copper disulphide (space group Pa-3), started as Pa-3 by PBE+D3(BJ) -> density of states N(E) averaged over approximately EF ± 0.4 eV 0.472 states/eV per atom, relative energy vs. the Pnnm polymorph -1.87 meV/atom
Hf-Os compound HfOs2 (space group P63/mmc) by revTPSS -> density of states N(E) averaged over approximately EF ± 0.4 eV 0.870 states/eV per atom